DFT results

Task: estimate the r2SCAN meta-GGA result for epsilon1-Cu3Ge (space group Pmmn, no. 59) (+1% (010) biaxial strain).
Answer: lowest optical phonon at the zone centre (negative if imaginary) 99.52 cm⁻¹

Q: What does r2SCAN meta-GGA give for GaPdBa2 (space group R3m, no. 160)?
A: The calculated band gap is 0.00 eV.

Task: estimate the HSE06 hybrid DFT result for WTi3N2 (space group Imm2, no. 44) (remark: doubtful: it includes the strain energy of another functional's geometry).
Answer: energy of formation -1.07 eV/atom

Q: What does TM give for Hf2SnTe3H6 (space group Cm)?
A: The energy of formation is -0.22 eV/atom.

Q: What does PET-MAD-S 1.6 (machine-learned potential) give for Zr2N2O (space group I4/mmm, no. 139)?
A: The lowest optical phonon at the zone centre (negative if imaginary) is 158.6 cm⁻¹, the mean lattice thermal conductivity at 300 K is 20.71 W/(m K), the lattice thermal conductivity across the c axis at 300 K is 23.42 W/(m K), the lattice thermal conductivity along the c axis at 300 K is 15.28 W/(m K) and the mean lattice thermal conductivity at 300 K with a single isotope of each element is 21.02 W/(m K).

Task: estimate the r2SCAN meta-GGA result for Pt3Pd3Nb2 (space group C222, no. 21).
Answer: density 14.63 g/cm³, mean distance to the nearest neighbour 2.759 Å, lattice constant a 5.526 Å, lattice constant b 8.104 Å, lattice constant c 5.525 Å and mean distance from Pd to its 12 nearest neighbours 2.797 Å

Q: What does rigid-ion Morse (force field) give for SnAl2MgO6 (space group R3, no. 146) (+0.5% (0001) biaxial strain)?
A: The energy relative to the unstrained cell is 0.686 meV/atom and the mean in-plane stress, positive in tension is 2.242 GPa.

Q: What does DFT-LDA give for CsGeTeS2 (space group P1, no. 1) (remark: doubtful)?
A: The hole mass (harmonic mean over directions) is 0.665 m_e.